formula  space group  case  functional  calculated smallest direct gap [eV]
strontium zirconium titanium oxide Sr$_2$ZrTiO$_6$  #99  -  hybrid DFT (HSE06)  3.812
HfGeO4  I41/a  -  DFT-PBE  4.074
Cd$_3$SeTe$_2$  #8  -0.5% uniaxial strain along [001]  DFT-PBE  0.641
PbGeCO$_6$  #3  at 2.5 GPa  hybrid DFT (HSE06)  2.544